## ScTiCu4Ga2 (space group P4/mmm)
LDA results
heat of formation: -0.14 eV per atom

## CsGeBiCl<sub>6</sub> (space group P312)
GGA-PBEsol results
G<sub>H</sub>: 3.76 GPa
Young's modulus (Voigt–Reuss–Hill average): 10.29 GPa
elastic stiffness constant C<sub>11</sub>: 22.54 GPa
elastic stiffness constant C<sub>12</sub>: 15.74 GPa
elastic stiffness constant C<sub>13</sub>: 9.69 GPa

## Ga2SeS (space group R3m)
r²SCAN+D3(BJ) results
effective mass of electrons: 0.40 m_0

## SnHf<sub>2</sub>S<sub>2</sub>Se<sub>4</sub> (space group P3m1)
LDA results
remark: doubtful: the gap is so narrow that the bands may be inverted
effective mass of electrons: 0.42 m_0

## Cs<sub>3</sub>Cu<sub>2</sub>I (space group P4/mmm), on the lattice of Cs3Au2I
MACE-MPA-0+D3(BJ) (machine-learned potential) results
G<sub>H</sub>: 5.94 GPa
Young's modulus (Voigt–Reuss–Hill average): 15.05 GPa
elastic stiffness constant C<sub>11</sub>: 22.00 GPa
elastic stiffness constant C<sub>12</sub>: 5.51 GPa
elastic stiffness constant C<sub>13</sub>: 6.39 GPa
elastic stiffness constant C<sub>33</sub>: 16.71 GPa

## GaIn<sub>2</sub>N<sub>3</sub> (space group Imm2)
MS2 results
strong-absorption edge at α = 10 × 10⁴ cm⁻¹: 1.956 eV
R(589 nm): 21.13 %
index of refraction at 589 nm: 2.586
imaginary part of the refractive index at 589 nm: 0.506
index of refraction at 193 nm: 2.160
imaginary part of the refractive index at 193 nm: 1.323

## Zr<sub>4</sub>WGe<sub>3</sub> (space group I4/mcm)
LDA+SOC results
electronic density of states near the Fermi level (within about 0.4 eV): 0.612 states/eV per atom

## ordered GaSe<sub>0.625</sub>S<sub>0.375</sub> (space group P3m1)
GW (G0W0 from r²SCAN) results
calculated min. direct gap: 2.403 eV

## B<sub>5</sub>PAs<sub>3</sub>Sb (space group R3m)
vdW-DF3-opt1 results
remark: doubtful: it includes the strain energy of another functional's geometry
heat of formation: 0.05 eV per atom

## Li3AcAs2 (space group P-3m1)
N12-SX results
calculated min. direct gap: 1.314 eV
hole effective mass m<sub>h</sub>* harmonically averaged over directions: 0.322 m_0

## BaYAlO<sub>4</sub> (space group I4mm)
GGA-PBEsol results
G<sub>H</sub>: 74.55 GPa
Young's modulus (Voigt–Reuss–Hill average): 186.1 GPa
elastic stiffness constant C<sub>11</sub>: 237.7 GPa
elastic stiffness constant C<sub>12</sub>: 113.3 GPa
elastic stiffness constant C<sub>13</sub>: 77.55 GPa

## LuWN<sub>3</sub> (space group C2/m)
MACE-MPA-0 (machine-learned potential) results
remark: doubtful: it relaxed to a cell whose proportions differ from the given one's by over 8%; without LO-TO splitting
maximum zone-center phonon frequency (no LO-TO splitting): 924 cm^-1

## Sn<sub>5</sub>S<sub>6</sub> (space group R-3m)
r²SCAN+rVV10 results
heat of formation: -0.47 eV per atom

## La<sub>3</sub>NdTe<sub>4</sub>Cl<sub>4</sub> (space group Pmm2)
GGA-PBEsol results
V/N: 27.1 Å³/atom

## MnWS2Se2 (space group P-3m1)
r²SCAN+rVV10 results
V/N: 19.4 Å³/atom

## V9Se8 (space group P1)
PET-OMAD-S (machine-learned potential) results
minimum optical phonon frequency ω<sub>min</sub> at the Γ point (imaginary modes negative): 81.07 cm^-1